DFT results

compound & symmetry & case & functional & remark & equilibrium activation enthalpy of vacancy-assisted diffusion, with its most stable site as the zero of energy [eV] \\
\hline
Mo & Im-3m & dissolved Ti & DFT (r2SCAN) & this method missed its lab check on differences between solutes & 4.60 \\